DFT results

We ran HSE06 on SnSi<sub>4</sub>C<sub>5</sub> (I-4) and found that its calculated max. energy gap near E<sub>F</sub> is 2.489 eV and its calculated E<sub>LUMO</sub> − E<sub>HOMO</sub> is 2.489 eV.
We ran PBE on the (110) HfTiSi<sub>4</sub> surface (F222) (4.3 Å slab) (remark: doubtful) and found that its work function φ is 3.7 eV.
We ran PET-OMat-S (machine-learned potential) on a neutral Li interstitial defect in GaAl<sub>3</sub>N<sub>4</sub> (Cm) (32-atom host supercell, chemical potentials taken from the elemental phases) and found that its energy of formation is 1.7 eV.
When O substituting for N (site 2 of 3) in Ti4NbN5 (R-3m) (6.67% O) is calculated with PBE, the DOS within ~0.4 eV of E<sub>F</sub> is 0.426 states/eV per atom.